Computed values

| formula | space group | case | theory | result |
|---|---|---|---|---|
| trigonal Ta2Nb | P-3m1, no. 164 | (10-10) slab, 16.1-Å-thick slab | r²SCAN | near-Fermi-level density of states (DOS, window half-width ≈ 0.2 eV) 1.358 states/eV per atom |
| tetragonal Pd3Ni | I4/mmm, no. 139 | - | MEAM (force field) | lowest optical phonon frequency at Γ (imaginary shown as negative) 143.0 1/cm |